DFT results

Calculations on RbLi2CrO4 (space group I-42m) (antiferromagnetic order between adjacent (001) planes) with vdW-DF-cx yield a highest spin moment of any atom of 0.847 μB.

With DFT-HSE06, we obtain for FeCuSb2O6 (space group R3) (with the lattice vectors of FeCuBi2O6) a highest spin moment of any atom of 4.115 μB.

Calculations on CoPtBr6 (space group C2/m) (spins alternating (010) planes) with DFT-r2SCAN yield a highest spin moment of any atom of 2.565 μB.

With TM, we obtain for BaSrLaFeO6 (space group F-43m) (remark: not the ground state) a highest spin moment of any atom of 2.443 μB.

Calculations on FePbTeO6 (space group P312) with MS-B86bl yield a highest spin moment of any atom of 1.685 μB.

Calculations on Re3VS6Se2 (space group P3m1) with HSEsol yield a highest spin moment of any atom of 1.192 μB.

Calculations on Cu2NiO2 (space group C2/c) (parallel (FM) spin order) with DFT-HSE06 yield a highest spin moment of any atom of 1.643 μB.

With PBEsol+SOC, we obtain for VWMoSe6 (space group P3m1) a highest spin moment of any atom of 0.825 μB and a maximum absolute local orbital moment of 0.006 μB.

With DFT-HSE06, we obtain for samarium oxybromide (space group R-3m) a highest spin moment of any atom of 4.903 μB.

With DFT-PBEsol, we obtain for Ti3Se4 (space group C2/m) (strained +3.6% in shear between [010] and [001]) (remark: doubtful) a highest spin moment of any atom of 0.107 μB.

Calculations on SrOsF6 (space group R-3m) (with the lattice vectors of BaOsF6) with DFT-r2SCAN yield a highest spin moment of any atom of 1.217 μB.

Calculations on PdNiF6 (space group R-3) (spins up-up-down-down) with mTASK yield a highest spin moment of any atom of 1.778 μB.